Ba$_2$UNiO$_6$ (Fm$\bar{3}$m) by DFT (PBEsol) => maximum site-projected spin moment 1.460 Bohr magnetons
Zn2OS (I-42d) by SevenNet-0 (machine-learned potential) => lowest optical-branch frequency at the BZ center (negative for an imaginary mode) 95.33 cm⁻¹
Ti$_2$SnN (R3m) by DFT-LDA => D(E) averaged from about 0.2 eV below to about 0.2 eV above E$_F$ 0.617 states/eV per atom, average electron speed at the Fermi level 3.601 10⁵ m/s
In$_4$Al$_3$P$_7$ (R3m), neutral vacant phosphorus site (Va$_{P}$) (site 5 of 7), 42-atom supercell by SOGGA (remark: doubtful: the moment doesn't fit the electron count, so bands are partly filled on this k-mesh) => net μ$_{spin}$ per cell 0.625 Bohr magnetons, maximum site-projected spin moment 0.050 Bohr magnetons
ordered PbSe$_{0.5}$Te$_{0.5}$ (100) (Pmmn), 13.3 Å thick by hybrid DFT (HSE06) => ionization potential (IP) 4.9 eV
YFe4As2 (P42/mnm) by SOGGA => D(E) averaged from about 0.4 eV below to about 0.4 eV above E$_F$ 0.968 states/eV per atom, degree of spin polarisation around E$_F$ -37.08 %, maximum site-projected spin moment 2.259 Bohr magnetons
ordered CsCdBr$_{2.5}$Cl$_{0.5}$ (I4/mmm) by DFT (r2SCAN) => mixing enthalpy with respect to Pm$\bar{3}$m CsCdCl$_3$ and Pm$\bar{3}$m CsCdBr$_3$ 3.346 meV atom⁻¹
LaCu$_6$In$_6$ (C2/m), lead replacing indium (Pb$_{In}$) (site 2 of 3), site fraction 1/12 by DFT (PBEsol) => D(E) averaged from about 0.4 eV below to about 0.4 eV above E$_F$ 0.295 states/eV per atom
MnPt$_2$Ni$_9$, (0001)-oriented film, film thickness ~12 Å, {111}-oriented with respect to the parent cubic axes by DFT (PBEsol) => net magnetic moment μ 0.9 μB per atom
SnGe$_5$S$_3$Te$_3$ (P1) by HISS => theoretical largest gap near E$_F$ 0.842 eV, theoretical HOMO-LUMO energy gap ΔE$_{HL}$ 0.842 eV
YPt$_6$Ga (P4/mmm), copper replacing platinum (Cu$_{Pt}$) (next to 2 Ga, 8 Pt and 2 Y), site fraction 1/24 by DFT (PBEsol) => substitutional energy 0.3 eV
β-RbCrCl3 (C2/m), (100) surface, 12.0 Å film by DFT-LDA (remark: not the ground state) => net magnetic moment μ 0.8 μB per atom
Mg2ZnN2 (I4/mmm), (110) surface, 6.6 Å film by rev-vdW-DF2 => ionization potential (IP) 4.6 eV
Ti6Co5Cu (Immm), (001) surface, 6.3 Å film by PBEsol+DMFT => largest local d moment surviving at long times in the paramagnet 0.155 Bohr magnetons, largest unscreened (instantaneous) d-shell local moment 1.657 Bohr magnetons, mass enhancement m*/m 1.274
Zr$_5$Si$_3$ (Fmmm), tungsten replacing zirconium (W$_{Zr}$) (14-fold site), site fraction 1/20 by DFT (r2SCAN) => substitutional energy 0.5 eV
Ca$_3$ReO$_6$ (P2$_1$/c), tantalum replacing rhenium (Ta$_{Re}$), site fraction 1/4 by DFT (r2SCAN) => D(E) averaged from about 0.4 eV below to about 0.4 eV above E$_F$ 0.239 states/eV per atom, degree of spin polarisation around E$_F$ 72.57 %, net μ$_{spin}$ per cell 2 Bohr magnetons, maximum site-projected spin moment 0.394 Bohr magnetons
Ni$_7$Cu$_5$ (Pmm2) by DFT (r2SCAN) => cell length a 2.478 angstrom, b-axis lattice constant 7.472 angstrom, c-axis lattice parameter 7.033 angstrom, ρ 9.291 g/cm^3, mean NN distance 2.450 angstrom, average distance d$_{avg}$ from Cu to the 12 nearest atoms 2.496 angstrom
Cs$_3$VO$_2$S$_2$ (100) (Imm2), 6.5 Å thick by MACE-MPA-0 (machine-learned potential) (remark: doubtful: the cells may differ in a second way, such as a distortion that only some of them made, so their differences needn't come from the stated change) => E$_{surf}$ 0.1 J/m²
PtCu$_6$ (I4/mmm) by PET-OMat-S (machine-learned potential) => mean atomic volume 12 Å3/atom
hcp Co (0001), 9.9 Å thick by DFT (PBEsol) => net magnetic moment μ 1.6 μB per atom
Ti$_6$Al$_2$C, (111)-oriented film, about 14 Å thick, orientation given in the ordered crystal's axes, with gallium in place of the outermost aluminum by DFT (r2SCAN) => theoretical E$_g$ 0.0 eV
Cu$_2$HgGeSe$_2$Te$_2$ (110) (Fmm2), 14.9 Å thick by DFT-LDA (remark: doubtful) => workfunction 4.6 eV
ordered Cd$_{0.8}$Hg$_{0.2}$S (Imm2) by MS2 => orientationally averaged effective hole mass (harmonic average) 0.307 m₀
V3Ru4Ni (I4/mmm) by DFT (r2SCAN) => mean atomic volume 13 Å3/atom
SrMgPt2Si2 (P-3m1) by PET-OMAD-S (machine-learned potential) => compression modulus 93 GPa
Sr$_2$ZnPAs (100) (Cmc2$_1$), 4.2 Å thick by GAM (remark: doubtful: it includes the strain energy of another functional's geometry) => E$_{surf}$ 0.6 J/m²
La$_3$Pt$_4$Ge$_2$ (C2/m) by BLYP => theoretical E$_g$ 0.0 eV
Mg6GaAl (P4/mmm), Ge substituting for Al, 1 in 4 by DFT (r2SCAN) => substitutional energy -0.4 eV
Ca$_3$Ni$_7$Ge$_2$ (R$\bar{3}$m) by HSEsol => mean atomic volume 15 Å3/atom
ordered Mg$_{0.5}$Zn$_{0.5}$GaAlO$_4$ (Imm2) by hybrid DFT (HSE06) => theoretical E$_g$ 5.4 eV
Ca$_4$Sb$_2$S (I$\bar{4}$2d), neutral vacant sulfur site (Va$_{S}$), 28-atom supercell, referenced to the pure elements by DFT (PBEsol) => defect formation enthalpy ΔH$_f$ 4.3 eV
MgZn$_5$S$_5$Se (P3m1), neutral vacant sulfur site (Va$_{S}$) (site 1 of 5), 36-atom supercell, referenced to the pure elements by r²SCAN+D3(BJ)-ATM => defect formation enthalpy ΔH$_f$ 4.3 eV